Computed values

[DFT-PBEsol] Pt2Si (P-62m), (10-10) surface, 11.2 Å film: N(E) within ~0.2 eV of E_F = 0.268 states/eV per atom
[vdW-DF] monoclinic PdNiGe2 (palladium nickel germanide) (P21/m), (010) slab, 7.0 Å film (remark: doubtful): N(E) within ~0.2 eV of E_F = 0.416 states/eV per atom
[DFT-PBE] hexagonal HfWN2 (hafnium tungsten nitride) (P-6m2), (11-20) slab, 5.9 Å film: N(E) within ~0.2 eV of E_F = 0.508 states/eV per atom
[PW91] trigonal HfSeTe (P3m1), 2D form, 1 layer: N(E) within ~0.2 eV of E_F = 0.218 states/eV per atom